amorphous InGaZnO4 (cooled at 3 K/ps), Zn atom (bonded to 5 O; 3.60 Å from the defect) at interstitial H (charge -1; as H on metal; nearest metals Zn at 1.8 Å, In at 2.0 Å, In at 2.4 Å, Ga at 2.7 Å and Ga at 2.7 Å) / DFT (r2SCAN) (remark: such values missed their lab check; a learned potential made the glass; usually not the lowest form at this charge) / quadrupole coupling C_Q of ⁶⁷Zn: -16.9 MHz / field-gradient asymmetry η: 0.84